Crystal  Symmetry  System  Method  Remark  Total spin moment ms of the cell [μ_B]  Maximum local spin moment [μ_B]
orthorhombic Ag2BiAlS4  Pmn21, no. 31  sulfur-site phosphorus (PS) (site 1 of 3), 6.25% P doping  LDA  doubtful  0.000  0.000
monoclinic Ga4Al3N5P2  Cm, no. 8  gallium-site mercury (HgGa) (site 3 of 4), 1 of 8 replaced  LDA  doubtful  0.375  0.085
triclinic Y3PO3  P-1, no. 2  oxygen-site fluorine (FO) (site 3 of 3), 1 of 12 replaced  r²SCAN+D3(BJ)-ATM  -  1  0.119
tetragonal CuInTe2  I-42d, no. 122  indium-site titanium (TiIn), 1 of 10 replaced  r2SCAN  -  1  0.977
Cd5ZnS3Se3  P3m1  neutral Cd vacancy (site 2 of 5), 36-atom cell  PBEsol  doubtful  0.426  0.069
pyrochlore Gd2Sn2O7  -  gadolinium-site zirconium (ZrGd), 1 of 8 replaced  HSE06  doubtful  48.5  6.844
VOF2  P21/c  N substituting for O, 1 in 8  PBEsol+U  -  7  1.059
rhombohedral Ba2BiTaO6  R-3, no. 148  barium-site gadolinium (GdBa), 1 of 8 replaced  PBEsol  -  6  6.802